stannite Cu2HgSiTe4 (I-42m), (100) surface, 9.1 Å film | DFT (PBEsol) | nearest-neighbor distance averaged over all atoms 2.615 angstrom | extent of the slab's atomic coordinates along the surface normal 9.179 angstrom | shortest interatomic distance 2.489 angstrom